Calculated properties

BaPtP [No. 187] by r2SCAN => average DOS within approximately ±0.2 eV of the Fermi level 0.542 states/eV per atom, average electron speed at the Fermi level 5.154 10⁵ m/s, directionally averaged bare plasma frequency 4.599 eV, ωp (basal plane) 5.576 eV, intraband plasma energy for polarisation parallel to the c axis 1.129 eV, ρ0λ averaged over transport directions 17.34 10⁻¹⁶ Ω m²
LiZrCu4 [F-43m] by PET-OMat-S (machine-learned potential) (remark: without LO-TO splitting) => highest optical phonon frequency at Γ 354 cm-1
Sr2Zn3NiSi4N2 [No. 21] by PBEsol => bulk modulus B 99 GPa
Ca3S2Se [No. 164], -3.6% biaxial strain in the (10-10) plane by HSE06 => calculated band gap 2.9 eV
KHCl2 [No. 166] by PBEsol => G_Hill 2.20 GPa, Hill Young's modulus EH 6.24 GPa, elastic constant C11 14.40 GPa, elastic constant C12 9.41 GPa, elastic constant C13 10.88 GPa
Ta3Mo [No. 71] by r2SCAN => electron-phonon coupling parameter 0.562, mean free path of electrons at room temperature 6.039 nm
Ba2CoZnN [No. 123] by PBEsol => lowest zone-centre optic mode frequency (negative when imaginary) 32.66 cm-1
CsTaF6 [No. 225] by PBEsol => one-third of the trace of the high-frequency dielectric tensor 1.728, static refractive index n(0) averaged over directions 1.315, birefringence Δn (ne − no) 0.000, lowest zone-centre optic mode frequency (negative when imaginary) 17.13 cm-1
Sr2ZnO3 [Immm], on the lattice of Ca2ZnO3 by HSE06 => calculated band gap 4.7 eV
CoCu5 [No. 10] by HSE06 => V/N 12 A^3/atom
Zn2Sn2S3Se [No. 8] by N12 => average electron effective mass 0.43 m₀
RhAgTe4 [No. 10] by PBEsol => V/N 25 A^3/atom
Ni2Ga2Si [No. 164] by PET-OMat-S (machine-learned potential) => G_Hill 64.50 GPa, Hill Young's modulus EH 166.5 GPa, elastic constant C11 216.2 GPa, elastic constant C12 99.02 GPa, elastic constant C13 77.22 GPa, elastic constant C33 255.7 GPa
Sc6CuP2 [No. 189] by optB88-vdW (remark: doubtful) => ΔEf -0.8 eV atom⁻¹
HfZrBr8 [No. 3] by HSE06+BSE => binding energy of the lowest zero-momentum exciton 1.753 eV, lowest bright exciton energy 3.122 eV
Sr3CdC4N8 [No. 166] by r2SCAN => frequency of the highest optical mode at Γ in the computed cell 2102 cm-1, excess enthalpy over a mechanical mixture of R-3m CdCN2 and R-3m SrCN2 18.60 meV/atom
IrAl2 [No. 189] by r2SCAN => phonon resistivity ρph perpendicular to c at room temperature 8.557 micro-ohm cm, ρc (phonon-limited, 300 K) 16.82 micro-ohm cm, electron-phonon coupling parameter 0.198, mean free path of electrons at room temperature 20.53 nm
SrFeN [P4/nmm] by PBEsol => average DOS within approximately ±0.2 eV of the Fermi level 0.310 states/eV per atom, spin polarization near the Fermi level -8.96 %, G_Hill 26.10 GPa, Hill Young's modulus EH 70.39 GPa, elastic constant C11 124.5 GPa, elastic constant C12 67.98 GPa
CaMg2NSb [No. 123] by r2SCAN => average electron effective mass 0.10 m₀
Ta2RuV2N5 [No. 156] by r2SCAN => ρ 10.72 g/cm^3, mean nearest-neighbour distance 2.102 Å, a-axis lattice constant 2.862 Å, lattice constant c 13.86 Å, Ru-site bond length averaged over the 6 nearest neighbours 2.288 Å
IrRhAl2 [No. 67] by LDA => average DOS within approximately ±0.2 eV of the Fermi level 0.501 states/eV per atom
TaV2W3C3 [No. 156] by HSE06 => calculated band gap 0.0 eV
YTaN2O [Fmm2] by SCAN => V/N 12 A^3/atom
Cu2CdSiS2Te2 [No. 5] by DD-r2SCANH => calculated lowest direct band-gap energy E_dir 1.729 eV